Simulation summary

Formula	Symmetry	System	Theory	Calculated band gap [eV]
Zn3Ni2IrLa3(10-10) surface	No. 189	6.2 Å thin film	PBEsol+DMFT	0.00
Zn2Au2Ba3As4	No. 12	-	PBEsol	0.00
Li4SeO5(001) surface	No. 15	15.5 Å thin film	HSE12s	5.28
MgHg2Zn2Se5	I-4m2	(100) surface, 4.2 Å film	PBEsol	1.67
Al3RuTa2(10-10) surface	No. 194	13.3 Å thin film	HSEsol+SOC	0.00
rock salt strontium polonide	-	-	HSE06	2.25
AlPt5(110) surface	No. 123	9.8 Å thin film	MGGAC	0.00
Cs2TeCl4I2(101) surface	No. 139	12.5 Å thin film	HISS+SOC	2.77